Simulation summary

OH⁻ attack on a Ge(OGeH₃)₂(OH)-OGeH₃ cluster representing GeO₂ with Ge–O bond rupture in aqueous medium, 3 further explicit waters, etchant at 1 mol/L, associative path by r2SCAN-D4/SMD//B3LYP-D4 (remark: this method missed its lab check; the change with temperature is unreliable) → log₁₀(k_TST/s⁻¹) per bond (80 °C, [etchant] = 1 M) 7.0
zinc-blende GeSi (F-43m), Ni on Ge's site by DD-RSH-CAM (remark: unreliable, as a larger cell changes the relaxation energy greatly; this method missed its lab check on levels) → d_FC (electron capture, initial charge state 0) 0.15 eV
the reaction CH2C(O)O* + O* → CHC(O)O* + OH* on Pt(111) by optB88-vdW//rev-vdW-DF2 (remark: not checked against measurements) → ΔE_rxn (species adsorbed separately) 0.00 eV
YF₃(010) facet, ligand transfer F* + HCl → Cl* + HF, which hands Cl to a top Y atom (originally bonded to 8 F), 1.66 nm² cell by HSE06-D3(BJ)//r2SCAN+rVV10 (remark: r2SCAN+rVV10 missed its lab check on barriers; a lower path may exist; a more strongly bound state lies off this path) → overall barrier including desorption (largest rise from any state to a later one) 0.49 eV
α-quartz silica, Al-As pair (AlSi–AsSi), net spin 0 μB at charge 0 and 1 μB at charge -1 by HSE06 + one-dimensional multiphonon theory (remark: one charge is never the lowest (negative U); other routes probably dominate; such values missed their lab check badly, and real capture can be far faster) → hole capture cross section by direct multiphonon emission at 300 K for the defect in charge state -1 2.6e-24 cm², hole capture cross section by direct multiphonon emission at 450 K for the defect in charge state -1 2.1e-23 cm², hole trapping coefficient at 300 K via direct multiphonon emission, trap charge state -1 prior to capture 1.5e-17 cm³/s, E_a(σ_p) near 300 K, q = -1 before capture 0.10 eV
bare (001) surface of C54-TiSi₂, surface Si atom (bonded to 3 Si and 4 Ti, and to Si of the adsorbate; 0.1 Å above the adsorbate-free surface's top heavy atom) beside reacted SiMeCl3 (split into CH3Cl2Si (on Si and Ti) and Cl (on Ti)), coverage 0.64 per nm² by PBEsol ΔSCF on r2SCAN+rVV10 geometries (remark: its lab check passed, but had no case like this; the thin slab distorts; the surface is metastable, as it has a lower form; other products may be lower) → Si 2p3/2 binding energy (referenced to the Fermi level, calibrated to one measured line) 99.57 eV, ΔBE(Si 2p3/2) vs. the substrate peak 0.42 eV
AlSc (Pm-3m), unsupported 1.91-nm-thick nanosheet with (110) faces, made, 8 atomic layers, 300 K, current along [1-10] by PBEsol on rescaled r2SCAN geometries (remark: not checked against measurements) → ballistic conductance per unit width 9.38 G₀/nm, specific ballistic conductance G_b/A 0.384 ×10¹⁵ S/m², ballistic G/A as a fraction of the bulk value 1.01, fraction of bulk conductivity at the same constant scattering time 0.758
gas-phase ion-pair formation e⁻ + GeCl2(NMe2)2 → GeCl2(NMe2)⁻ + NMe2⁺ (rearranged) + e⁻ by PBE0-D3(BJ)//ωB97X-D3(BJ) (remark: not checked against measurements) → reaction threshold energy from thermochemistry at 0 K 5.80 eV
Si–O bond-breaking reaction of H₃PO₄ with the zirconium silicate cluster SiF₃-OZr(OH)₃ in water, 3 further explicit waters, etchant at 1 mol/L, associative path by LC-ωPBE-D3(BJ)/SMD//B3LYP-D4 (remark: this method missed its lab check; the change with temperature is unreliable; rough, as its top isn't a saddle; the metal has fewer neighbors than in many solids, so may react far more easily than its film; the metal may hold too few waters; forms with a further bridge, which can be much lower, were left out) → log₁₀(k_TST/s⁻¹) per bond (80 °C, [etchant] = 1 M) 3.5, log₁₀(k_TST/s⁻¹) per bond (160 °C, [etchant] = 1 M) 5.4
ZrC (zirconium carbide) (Fm-3m), Mo impurity, rich limits set by the pure elements or spontaneous vacancies, ignoring other compounds by r²SCAN (remark: not checked against measurements) → activation energy for interstitial diffusion at equilibrium under Zr-rich conditions, referenced to the most stable site 8.15 eV, activation energy for interstitial diffusion at equilibrium under C-rich conditions, referenced to the most stable site 9.30 eV
α-arsenic selenide, Ir replacing As (IrAs), on the 4e site with 3 Se neighbours at a mean 2.43 Å, with the pure elements as reservoirs by r2SCAN+rVV10 with HSE06 band edges (remark: a lower state may be missing; not checked against measurements) → energy of defect formation with the Fermi level at the gap centre 1.30 eV, preferred defect charge q with the electron chemical potential at mid-gap 0.00 e
amorphous HfO₂ after 0.8 per nm² O-to-2 Br replacements on the bare surface, recoil ejection of HfBr from the surface, kick along the outward normal to the group HfBr as a whole with ligands that it shared with its neighbours, which has 5 Hf-O and 1 Br-Hf bonds to the surface and whose Hf lies 1.65 Å below the highest atom, 1.19 nm² cell at 0 K, one trajectory after a recoil of 20.77 eV, the departing fragment being the kicked atoms with any ligands that hung on them, less any that have broken away by r2SCAN molecular dynamics (remark: a learned potential made the glass) → retarding force on the leaving fragment at 119.21 fs 2.70 eV/Å, retarding force on the leaving fragment at 145.34 fs -1.49 eV/Å, retarding force on the leaving fragment at 172.34 fs 4.89 eV/Å, retarding force on the leaving fragment at 205.34 fs 4.58 eV/Å, retarding force on the leaving fragment at 249.28 fs 0.12 eV/Å, retarding force on the leaving fragment at 291.28 fs 3.47 eV/Å